DFT results

We ran MS2 on tetragonal BeAg₂GeS₄ (space group I4̄, #82) (remark: doubtful) and found that its harmonic mean of the directional hole effective masses is 0.798 m_0.

When orthorhombic Sr₂TaNO₃ (space group Immm, #71) (pressure: 2 GPa) is calculated with BEEF-vdW, the harmonic mean of the directional hole effective masses is 0.365 m_0.

We ran HSE06 on AgHF2 (space group P63/mmc) (+0.8% biaxial strain in the (0001) plane) (remark: doubtful) and found that its harmonic mean of the directional hole effective masses is 4.909 m_0.

We ran WC on rhombohedral Li₃AgCl₄ (space group R3m, #160) and found that its harmonic mean of the directional hole effective masses is 2.180 m_0, its arithmetic mean of the Voigt and Reuss shear moduli is 4.25 GPa, its polycrystalline Young's modulus (Hill) is 12.13 GPa, its stiffness matrix element C11 is 31.49 GPa and its stiffness matrix element C12 is 23.00 GPa.

We ran r2SCAN on K2NaNF6 (space group Fm-3m) (remark: doubtful) and found that its harmonic mean of the directional hole effective masses is 6.808 m_0.

When monoclinic LiFeBr₂I₂ (space group C2, #5) (+1.5% isotropic strain within the (001) plane) is calculated with r2SCAN (remark: doubtful), the harmonic mean of the directional hole effective masses is 2.006 m_0.

We ran PBEsol on rhombohedral Co₄As₄Te₃Se (space group R3, #146) (constrained to the Ir₄As₄Te₃Se lattice) (remark: doubtful: the gap is so narrow that the bands may be inverted) and found that its harmonic mean of the directional hole effective masses is 0.406 m_0.

We ran SOGGA on t-lanthanum vanadate (uniaxial [100] strain of +2%) (remark: doubtful) and found that its harmonic mean of the directional hole effective masses is 1.451 m_0.

When orthorhombic C₅H₃I₂N (space group Fmm2, #42) (pressure: 3 GPa) is calculated with r2SCAN+D4, the harmonic mean of the directional hole effective masses is 0.771 m_0.

When a freestanding sheet of BiSb₃SeTe₅ (ΔL/L0 = +4% along the in-plane direction orthogonal to a shortest lattice vector, other dimensions clamped) is calculated with PBEsol, the harmonic mean of the directional hole effective masses is 0.362 m_0, the energy relative to the unstrained structure is 8.845 meV per atom and the uniaxial stress (tension positive) is 2.217 N/m.

We ran PBEsol on In2Si2O7 (space group Fd-3m) (+1% biaxial strain in the (001) plane) (remark: doubtful) and found that its harmonic mean of the directional hole effective masses is 1.585 m_0.

When Ce2HfO6 (space group P-3m1) (-3% uniaxial strain along [0001], other dimensions held) is calculated with LDA, the harmonic mean of the directional hole effective masses is 1.578 m_0, the energy relative to the unstrained structure is 12.21 meV per atom and the uniaxial stress (tension positive) is -10.59 GPa.

We ran r2SCAN+D3(BJ) on rhombohedral As₂S₂Se (space group R3̄m, #166) (-0.75% isotropic strain within the (0001) plane) and found that its harmonic mean of the directional hole effective masses is 0.434 m_0, its energy relative to the unstrained structure is 1.153 meV per atom and its ⟨σ∥⟩ (tension positive) is -1.132 GPa.

We ran GLLB-SC on monoclinic Ba₂BiTaO₆ (-3% isotropic strain within the (010) plane) and found that its harmonic mean of the directional hole effective masses is 0.450 m_0.

We ran PBEsol on monoclinic LiCdInSe₃ (space group Cm, #8) ((010) in-plane biaxial strain of +3%, no out-of-plane cell relaxation) (remark: doubtful) and found that its harmonic mean of the directional hole effective masses is 0.387 m_0.

When monoclinic C₁₀H₁₀Cl₄N₂Pt (space group C2/m, #12) (pressure: 6 GPa) is calculated with r2SCAN+rVV10+SOC (remark: doubtful), the harmonic mean of the directional hole effective masses is 5.178 m_0.

When monoclinic C₁₆H₆F₄N₂O₂ (space group P2₁/c, #14) (pressure: 2 GPa) is calculated with r2SCAN+D3(BJ)-ATM (remark: doubtful), the harmonic mean of the directional hole effective masses is 3.963 m_0.

We ran MS1 on monoclinic PbN₃Br (space group P2₁/m, #11) and found that its harmonic mean of the directional hole effective masses is 1.424 m_0 and its median energy of optical transitions is 5.273 eV.

When rhombohedral CuGaSi₂O₆ (space group R3, #146) (+2% isotropic strain within the (0001) plane) is calculated with rSCAN (remark: doubtful), the harmonic mean of the directional hole effective masses is 4.399 m_0.

When orthorhombic CsMg₃ZnPAs₂ (space group Pmm2, #25) is calculated with TASK, the harmonic mean of the directional hole effective masses is 0.588 m_0.

We ran r2SCAN+rVV10 on tetragonal RhSi₄O₁₀ (space group P4/ncc, #130) and found that its harmonic mean of the directional hole effective masses is 2.840 m_0 and its largest atomic spin magnetic moment is 1.558 Bohr magnetons.

We ran PBEsol on monoclinic In₄AlP₂Sb₃ (space group C2, #5) ([001]–[010] shear strain: +5.4%) (remark: doubtful: the gap is so narrow that the bands may be inverted) and found that its harmonic mean of the directional hole effective masses is 0.087 m_0.

When tetragonal Na₂ZnSiSe₄ (space group I4̄, #82) (pressure: 2 GPa) is calculated with PBEsol, the harmonic mean of the directional hole effective masses is 0.458 m_0, the stiffness matrix element C11 is 77.70 GPa, the stiffness matrix element C12 is 33.62 GPa, the stiffness matrix element C13 is 33.14 GPa and the stiffness matrix element C33 is 30.91 GPa.

When scotlandite (lead sulfite) is calculated with PBEsol, the harmonic mean of the directional hole effective masses is 2.897 m_0.

We ran r2SCAN on Ga4AlBN6 (space group P3m1) and found that its harmonic mean of the directional hole effective masses is 0.594 m_0.

When PoSbBr (space group P3m1) is calculated with rev-vdW-DF2 (remark: doubtful: the gap is so narrow that the bands may be inverted), the harmonic mean of the directional hole effective masses is 0.130 m_0.

We ran r2SCAN on monoclinic Sr₂NbN₃ (space group C2/c, #15) (+2% isotropic strain within the (001) plane) (remark: doubtful) and found that its harmonic mean of the directional hole effective masses is 2.327 m_0.

When trigonal Sr₃Al₃Ge₂TaO₁₄ (space group P321, #150) is calculated with LDA (remark: doubtful), the harmonic mean of the directional hole effective masses is 2.888 m_0.

When orthorhombic C₁₃H₆F₃I₂N (space group P2₁2₁2₁, #19) is calculated with r2SCAN+D3(BJ) (remark: doubtful), the harmonic mean of the directional hole effective masses is 1.992 m_0.

We ran r2SCAN on tetragonal calcium titanate (space group I4/mcm, #140) (+2.4% [100] uniaxial strain, lateral dimensions fixed) (remark: doubtful) and found that its harmonic mean of the directional hole effective masses is 1.879 m_0.

When orthorhombic Ca₂CdO₃ (space group Immm, #71) is calculated with TM, the harmonic mean of the directional hole effective masses is 1.179 m_0.

When monoclinic TiZrO₄ (space group C2/m, #12) is calculated with mBJ, the harmonic mean of the directional hole effective masses is 3.797 m_0 and the median energy of optical transitions is 7.432 eV.